{"compound": "orthorhombic Sb2Se3", "space_group": "Pnma, orthorhombic", "system": "vacant Sb site, 4c site (0.03, 0.25, 0.17)", "method": "DFT-HSE06", "remark": "further charges may be stable", "transition level above valence band (+1/-3) [eV]": 0.69, "transition level below conduction band (+1/-3) [eV]": 0.76}
{"compound": "thortveitite-type Mg2P2O7", "system": "native O interstitial", "method": "r²SCAN with HSE06 band edges", "unpaired electrons (charge +2)": 0.00, "unpaired electrons (charge +1)": 1, "unpaired electrons (charge 0)": 0.00, "unpaired electrons (charge -1)": 1, "unpaired electrons (charge -2)": 0.00}
{"compound": "BaCaMgF6", "space_group": "P-31c, trigonal", "system": "(10-11) surface plane, top layer F (out of BaF2), then Mg and F, from the bulk band edges", "method": "DFT-HSE06", "ionization potential [eV]": 9.94}
{"compound": "6H-perovskite Ba3InRu2O9", "system": "neutral vacant In site, In-rich growth conditions", "method": "DFT-r2SCAN", "formation energy [eV]": 3.30}
{"compound": "Bi2SnTe4", "space_group": "R-3m", "system": "(0001) surface, ending in Te over Bi, from the bulk band edges", "method": "DFT-HSE06", "electron affinity [eV]": 4.29}
{"compound": "CuHg2AlSe4", "space_group": "I-4, tetragonal", "system": "Mg replacing Cu, growth conditions most conducive to defect formation", "method": "r²SCAN+rVV10 with HSE06 band edges", "formation energy with Fermi level at valence band top (charge +1) [eV]": -0.46, "formation energy with Fermi level at valence band top (charge 0) [eV]": 0.41}
{"compound": "K-phase YSiO2N", "space_group": "C2/c", "system": "O on N's site, site 8f at 0.1 0.34 0.12", "method": "DFT-HSE06", "remark": "By its imaginary polar vibration the perfect crystal would distort at 0 K, and these numbers are for the undistorted form", "transition level above valence band (+1/-1) [eV]": 4.66, "transition level below conduction band (+1/-1) [eV]": 1.11}
{"compound": "ordered Cd0.5Zn0.5Te", "space_group": "P-4m2, tetragonal", "system": "N replacing Te", "method": "r²SCAN+rVV10 with HSE06 band edges", "transition level above valence band (0/-1) [eV]": 0.06, "transition level below conduction band (0/-1) [eV]": 1.76}
{"compound": "B6P", "space_group": "R-3m, rhombohedral", "system": "S replacing P, growth conditions most conducive to defect formation", "method": "r²SCAN with HSE06 band edges", "formation energy with Fermi level at valence band top (charge +1) [eV]": -0.50, "formation energy with Fermi level at valence band top (charge 0) [eV]": 1.24, "formation energy with Fermi level at valence band top (charge -1) [eV]": 4.16}
{"compound": "La2Si2O7", "space_group": "C2/m, monoclinic", "system": "vacant O site, 2c site (0, 0, 0.5)", "method": "DD-RSH-CAM", "remark": "further charges may be stable", "transition level above valence band (+2/0) [eV]": 5.94, "transition level below conduction band (+2/0) [eV]": 2.20}
{"compound": "Sr2DyCu2GaO7", "space_group": "Ima2, orthorhombic", "system": "(411) surface plane, top layer Sr, then Cu2O4 (out of Cu2O5) and Dy2O, from the bulk band edges", "method": "DFT-r2SCAN", "remark": "4f levels left out", "electron affinity [eV]": 4.09}
{"compound": "CaZn(CO3)2", "space_group": "R-3", "method": "DFT-r2SCAN", "volume [Å³ per atom]": 10.7}
{"compound": "ZrAg2", "space_group": "I4/mmm, tetragonal", "system": "(001) surface plane, top layer Ag, then Zr", "method": "DFT-r2SCAN", "work function [eV]": 4.48}
{"compound": "wurtzite-stannite Cu2ZnSiSe4", "system": "Si on the Zn site, growth conditions most conducive to defect formation", "method": "r²SCAN with HSE06 band edges", "remark": "further charges may be stable", "formation energy with Fermi level in mid gap [eV]": 2.02}
{"compound": "CaV2O4", "space_group": "C2221", "system": "(001) surface, ending in O over V, from the bulk band edges", "method": "r²SCAN+U", "electron affinity [eV]": 3.09}
{"compound": "HgP2", "space_group": "P43212", "system": "N on P's site, site 8b at 0.02 0.02 0.63, in the growth that favours it most", "method": "r²SCAN with HSE06 band edges", "remark": "further charges may be stable", "formation energy with Fermi level in mid gap [eV]": 1.92}